Simulation summary

When undoped SiC (6H, P63mc) is measured, the band gap is 3.0 eV (298 K). GFN1-xTB (tight binding) predicts that Al_Si (site 2 of 3) in moissanite-6H (silicon carbide) (1 out of 24) has a calculated max. energy gap near E_F of 2.099 eV and a calculated gap between the highest occupied and lowest unoccupied levels of 0.000 eV. DFT-PBE predicts that Si substituting for Ga in GaAlS3 [R-3] (25% Si) has a calculated max. energy gap near E_F of 1.250 eV and a calculated gap between the highest occupied and lowest unoccupied levels of 0.000 eV. DFT-r2SCAN predicts that Al4P3As [Amm2] has a calculated max. energy gap near E_F of 1.677 eV and a calculated gap between the highest occupied and lowest unoccupied levels of 1.677 eV. As measured, undoped BaSe (Fm-3m) has a band gap of 3.7 eV. HSE03 predicts that Vac_Ba⁰ in barium selenide [I4/mmm] (-0.75% biaxial strain in the (001) plane, 32-atom supercell) has a calculated max. energy gap near E_F of 2.408 eV, a calculated gap between the highest occupied and lowest unoccupied levels of 0.000 eV and a maximum local spin moment of 0.162 Bohr magnetons.